DFT results

restructured form of amorphous InGaZnO₄ with OH, subsequently with OH swapped for Br at 6.9/nm², recoil ejection of InBr from the surface, InBr launched outward along the surface normal with 8.896 eV, all its atoms moving at one velocity, 3 In-O and 2 In-Br surface bonds, In 1.83 Å below the highest atom, 1.16 nm² cell at 0 K, single run
functional: r²SCAN molecular dynamics
remark: a learned potential made the glass
potential energy change at 20.04 fs: 1.07 eV
potential energy change at 38.04 fs: 2.27 eV
potential energy change at 59.04 fs: 3.37 eV
potential energy change at 83.04 fs: 4.24 eV
potential energy change at 116.04 fs: 5.16 eV
potential energy change at 152.04 fs: 5.74 eV

Ge-Ge bond cleavage by HF in the germanium cluster model GeH₂(GeH₃)-GeH₃ in water, etchant at 1 mol/L, no additional explicit waters, direct adduct-free path
functional: r²SCAN-D4/SMD//B3LYP-D4
remark: this method missed its lab check
ΔG(separated reactants → reactant complex) at 25 °C: 20.1 kJ mol⁻¹
ΔG(TS) relative to separated reactants (Ge–F formation, Ge–Ge scission, H transfer, 25 °C): 183.1 kJ mol⁻¹
relative free energy of the product complex (PC) at 25 °C, with the sum of the isolated reactants set to zero: 3.5 kJ mol⁻¹

Cu (space group Fm-3m), dissolved Sb
functional: optB86b-vdW on r²SCAN geometries
remark: the same calculation in r2SCAN missed its lab check on differences between solutes
equilibrium activation energy for diffusion by the vacancy mechanism, relative to its most stable site: 1.55 eV

regular-density glassy SiO₂ (structure created by bond switching), one HCl molecule, at one cell's bottleneck, in a ring of 9 Si and 9 O atoms, centred 1.92 Å from the nearest atom of the undisturbed glass, closest contact H to O 2.20 Å
functional: transition-state theory on r²SCAN+rVV10
remark: not checked against measurements; the glass is a bond-switching model; may hold only below about 10^5 Pa; uncertain by an order of magnitude or more; a real film may be far more permeable
log₁₀[P/(mol m⁻¹ s⁻¹ Pa⁻¹)] (that cell, dilute gas, 25 °C): -38.5

wurtzite AlN (space group P63mc), Mn on Al's site, net spin 3 μB at charge +1 and 4 μB at charge 0
functional: r²SCAN
remark: this method missed its lab check
transition level ε(0/+) measured from the VBM: 1.22 eV
transition level ε(0/+) measured down from the CBM: 3.69 eV

TiBr₄ + PH₃ → Ti(PH₂)Br₃ + HBr (gas-phase protonolysis)
functional: r²SCAN-D4//ωB97X-D3(BJ)
remark: the same calculation in ωB97M-V missed its lab check on transition metals' reaction enthalpies
298 K reaction enthalpy: 122.4 kJ mol⁻¹

Si2CN4 (space group Aea2), interstitial Pt
functional: r²SCAN with HSE06 band edges
remark: a lower state may be missing; spin-orbit coupling matters here, and is left out; less sure for a partly filled d or f shell; an unsure finite-size correction; the host's gap may be too narrow
transition level ε(0/2+) measured from the VBM: 1.75 eV
transition level ε(0/2+) measured down from the CBM: 4.03 eV

amorphous In-Zn oxide (In:Zn = 2:1), O atom (bonded to 3 In and 1 Zn; 3.29 Å from the defect) at an O vacancy with one H 3.8 Å away (charge -1; as H on metal; the missing O was bonded to 3 In and 1 Zn; the metals nearest to the vacant site are Zn at 1.8 Å, In at 1.8 Å, In at 2.2 Å, Zn at 2.9 Å and In at 3.2 Å)
functional: HSE06 on r²SCAN geometries
remark: such values missed their lab check; a learned potential made the glass; it may ionize in a larger cell; metals trap two of the electrons, and in HSE06 such forms are almost never as stable as charge +1
¹⁷O quadrupole coupling constant (C_Q): -1.19 MHz